{"compound": "Ba2SnTiO6", "space_group": "Fm-3m", "method": "SCAN", "energy of formation [eV/atom]": -3.01}
{"compound": "Sc2YS", "space_group": "R-3m", "method": "LDA", "density of states within about 0.2 eV of the Fermi level [states/eV per atom]": 1.310, "mean Fermi velocity [10⁵ m/s]": 1.813}
{"compound": "MgCd2Zn6", "space_group": "C2/m", "method": "SevenNet-0 (machine-learned potential)", "energy of formation [eV/atom]": 0.02}
{"compound": "FePd5Sb", "space_group": "P4/mmm", "method": "AM05", "remark": "doubtful: it includes the strain energy of another functional's geometry", "energy of formation [eV/atom]": -0.20}
{"compound": "Y2TaNbPb2", "space_group": "P-4m2", "method": "r²SCAN", "volume [Å³/atom]": 24.5}
{"compound": "In5BAs6", "space_group": "Pm", "method": "r²SCAN", "energy of formation [eV/atom]": -0.19}
{"compound": "Hf4SnSe6Te4", "space_group": "P3m1", "method": "SG4", "remark": "doubtful: it includes the strain energy of another functional's geometry", "energy of formation [eV/atom]": -0.93}
{"compound": "Nb2Co2SiGe", "space_group": "P-4m2", "system": "+2.4% uniaxial strain parallel to [001]", "method": "MS-PBEl", "remark": "doubtful", "mean electron mass [m_e]": 0.22}
{"compound": "zinc blende TaC", "method": "HSE", "energy of formation [eV/atom]": -0.17, "experiment": "TaC (cubic, Fm-3m): formation enthalpy = -143.1 kJ/mol (298 K)"}
{"compound": "ScPt5As", "space_group": "P4/mmm", "method": "r²SCAN", "volume [Å³/atom]": 16.3}
{"compound": "Mg2Al2Se5", "space_group": "P-3m1", "system": "3 GPa", "method": "HSE06+D3", "volume [Å³/atom]": 21.6}
{"compound": "USb", "space_group": "Fm-3m", "method": "rVV10", "energy of formation [eV/atom]": -0.26, "experiment": "formation enthalpy = -139 kJ/mol (298.15 K, direct reaction calorimetry)"}
{"compound": "Hf2Zr2NbS10", "space_group": "P3m1", "system": "at 1.5 GPa", "method": "OFR2", "density of states within about 0.4 eV of the Fermi level [states/eV per atom]": 0.208}
{"compound": "ZrNi2Zn3", "space_group": "P6/mmm", "method": "r²SCAN", "volume [Å³/atom]": 14.0}
{"compound": "VSn3Se8", "space_group": "P-3m1", "system": "-0.75% biaxial strain in the (0001) plane", "method": "HSE06+D3(BJ)", "net moment [μB/atom]": 0.08}
{"compound": "HfV2SiC4", "space_group": "P3m1", "system": "16 GPa", "method": "r²SCAN", "change in volume [%]": -7.496}
{"compound": "Sc2MnAgC", "space_group": "P4/mmm", "method": "BLYP", "net moment [μB/atom]": 0.00}
{"compound": "Mn3Ag2", "space_group": "I4/mmm", "method": "HISS", "net moment [μB/atom]": 2.76}
{"compound": "TiTaCo3Cu", "space_group": "R3m", "method": "r²SCAN", "density of states within about 0.2 eV of the Fermi level [states/eV per atom]": 1.132}
{"compound": "TaNb3Co4P4", "space_group": "Pm", "system": "strained +6.75% in shear between [100] and [001]", "method": "LDA", "remark": "doubtful: the average over energy may be far from the value at the Fermi level itself, and can even change the other way", "density of states within about 0.4 eV of the Fermi level [states/eV per atom]": 0.700}
{"compound": "Al2TeO6", "space_group": "P-31m", "method": "HSE03", "calculated smallest direct gap [eV]": 3.487}
{"compound": "Pt6Ag2Zn", "space_group": "Fmmm", "method": "r²SCAN", "density of states within about 0.2 eV of the Fermi level [states/eV per atom]": 0.845}
{"compound": "YGaI2Cl2", "space_group": "P-1", "method": "DD-r2SCANH", "calculated smallest direct gap [eV]": 3.402}
{"compound": "LuScH4F2", "space_group": "I4/mmm", "method": "HSE", "remark": "doubtful", "hole mass (harmonic mean over directions) [m_e]": 0.651}
{"compound": "BeZnSnGeP4", "space_group": "Aem2", "method": "HSE", "calculated band gap [eV]": 1.22}
{"compound": "Tl2LiAgBr2Cl2", "space_group": "Pmm2", "system": "in the unit cell of Cs2LiAgBr2Cl2", "method": "CAM-B3LYP", "calculated smallest direct gap [eV]": 6.655, "median energy of the optical transitions [eV]": 10.48}
{"compound": "Sr4Rh3P", "space_group": "Pmm2", "method": "r²SCAN", "volume [Å³/atom]": 27.0}
{"compound": "BeSe", "space_group": "P-3m1", "method": "M06-SX", "mean electron mass [m_e]": 0.44}
{"compound": "Al4CO4", "space_group": "Cmc21", "method": "LAK", "remark": "doubtful", "hole mass (harmonic mean over directions) [m_e]": 5.502}
{"compound": "Li2SrNb2O7", "space_group": "I4/mmm", "system": "(001) biaxial strain, ε = +0.5%", "method": "mTASK", "calculated smallest direct gap [eV]": 3.057}
{"compound": "NaCdSi", "space_group": "P4/nmm", "system": "in the unit cell of NaAlSi", "method": "r²SCAN", "density of states within about 0.2 eV of the Fermi level [states/eV per atom]": 0.285}
{"compound": "MgLa2ZrO6", "space_group": "R-3", "system": "(0001) biaxial strain, ε = +0.5%", "method": "HSE", "strain normal to the (0001) plane [%]": -0.319}